compound, symmetry, case, method, remark, result
Sc2Sb, -, "(101) film, about 7 Å thick, with lutetium in place of the outermost scandium", DFT (LDA), -, electron work function 3.37 eV
Pb6Sn2Se3Te5, "Amm2, #38", "neutral interstitial lead (Pb_i), vs. pure elements, 32 atoms/cell", DFT (PBEsol), -, energy of formation 2.33 eV
BeZnSn2As4, "I-42m, #121", -, WC, -, computed E_gap (HOMO-LUMO) 0.078 eV
Rh2Co, -, "(0001) film, thickness ≈ 13 Å, indexed as {111} in the underlying cubic cell, Ag substituted for the outermost Rh", DFT (LDA), doubtful, magnetic moment 0.74 μB/atom
Ti5FeN6, "C2/m, #12", "(010) face, 4.5 Å slab", DFT (r2SCAN), not the ground state, surface formation energy 3.26 J m-2
Y2Pd4Ga3Ge, "P-4m2, #115", "neutral missing palladium atom (V_Pd) (site 2 of 3), vs. pure elements, 30 atoms/cell", PET-OMat-S (machine-learned potential), -, energy of formation 1.56 eV
NbRuNiAl, I-4m2, "(100) surface, 4.0 Å film", r²SCAN+rVV10, -, surface formation energy 2.57 J m-2
Ca2PdAu3In2, "P3m1, #156", -, hybrid DFT (HSE06), -, DOS near E_F (about ±0.4 eV) 0.377 states/eV per atom